DFT (r2SCAN) predicts that half-Heusler HfNiSn in F-43m has a magnetic moment of 0.0 μB/atom.